formula	symmetry	method	In2PAs–In2NAs mixing energy (R3m endmembers as reference) [meV atom⁻¹]
In4PNAs2	Pm, monoclinic	PET-OMAD-S (machine-learned potential)	17.67